DFT results

According to GGA-PBEsol, K2SeS (#186) has a hole mass (harmonic mean over directions) of 0.913 m_e, a shear modulus (Hill average) of 9.83 GPa, a Young's modulus (Hill average) of 24.69 GPa, a highest zone-centre vibration of the computed cell of 356.0 cm⁻¹, an energy of mixing from KS and KSe in the P63/mmc structure of 9.318 meV/atom and a Poisson's ratio (Hill average) of 0.256.
According to r²SCAN, LaSc2NSe2 (#164) has a density of states within about 0.2 eV of the Fermi level of 0.404 states/eV per atom.
According to AM05, CdSnSe (#156) has a volume of 25 Å³/atom.
At the r²SCAN level, RbLiS (P-6m2) shows a formation energy of -1.3 eV/atom.
According to r2SCAN+D3(BJ), Zr3SeTe5 (#156) has a lattice constant a of 3.949 Å, a lattice constant c of 19.97 Å, a density of 6.099 g/cm³, a mean distance to the nearest neighbour of 2.854 Å, a shortest distance from Zr to its first shell of neighbours of 2.697 Å and a longest distance from Zr to its first shell of neighbours of 2.921 Å.
According to r²SCAN, Rh2CuAl3 (#156) (remark: doubtful) has a resistivity times mean free path, ρλ (along c) of 29.15 10⁻¹⁶ Ω m².
According to HSE06, Ba2OsBiO6 (#148) (-0.75% [1-100] uniaxial strain) (remark: not the ground state; doubtful: the cells may differ in a second way, such as a distortion that only some of them made, so their differences needn't come from the stated change) has an energy relative to the unstrained cell of 0.084 meV/atom and a uniaxial stress, positive in tension of 0.489 GPa.
According to sX-LDA, antimonselite (Sb2Se3) (-1% (010) biaxial strain) has a calculated smallest direct gap of 1.143 eV. Experimentally, unstrained Sb2Se3 (orthorhombic, Pnma) has a smallest direct gap of 1.17 eV (298 K).
At the GGA-PBEsol level, Rb2PdSeS (C2/m) (remark: doubtful) shows a hole mass (harmonic mean over directions) of 1.476 m_e.
According to r2SCAN+D3(BJ), InAlS3 (#160) (+2.25% (0001) biaxial strain) has a lattice constant a of 3.827 Å, a lattice constant c of 26.34 Å, a density of 3.547 g/cm³, a mean distance to the nearest neighbour of 2.363 Å, a shortest distance from In to its first shell of neighbours of 2.540 Å and a longest distance from In to its first shell of neighbours of 2.724 Å.
According to PET-OMat-S (machine-learned potential), Co8Si3Ge (#221) has a volume of 13 Å³/atom.
At the PET-OMat-S (machine-learned potential) level, CdB2PbO6 (R-3) (+2.4% biaxial strain in the (10-10) plane) shows a volume of 12 Å³/atom.
According to GGA-PBEsol, ScAlCO (#186) (+0.8% [1-100] uniaxial strain) has an energy relative to the unstrained cell of 0.658 meV/atom and a uniaxial stress, positive in tension of 2.439 GPa.
According to GGA-PBEsol, Hf3ZrRu4Sb4 (#215) has a calculated band gap of 0.0 eV.
According to HSE06, PtPbSeTe (#38) has a calculated band gap of 0.0 eV.
At the r²SCAN level, Mn3Pd2PtNi6 (C2/m) shows a volume of 13 Å³/atom.